Within DFT (PBEsol), Cu4RbP3 in R-3m is found to have a C33 of 123.4 GPa, a C44 of 28.87 GPa, a Poisson's ratio from the Hill-averaged bulk and shear moduli of 0.317, a polycrystalline longitudinal sound velocity of 4.593 km s⁻¹, a transverse wave speed c_T in a polycrystalline solid of 2.379 km s⁻¹ and a Debye characteristic temperature from elastic data of 306.0 K. SnZnCo2 in I4/mmm was studied in vdW-DF, where its net spin moment equals 0.11 Bohr magnetons per atom.